Computed values

## CH₂CHCHCH₂* + O* → CH₂CHCCH₂* + OH* on Ru(101̄5)
rev-vdW-DF2 results
length of the breaking C-H bond in the transition state: 1.42 Å
H-O separation at the saddle point for the nascent bond: 1.21 Å
imaginary frequency of the transition state (magnitude, rigid slab): 1348 cm-1
net adsorbate charge at the transition state from Bader analysis: -1.25 e
ZPE difference between transition state and initial state: -0.21 eV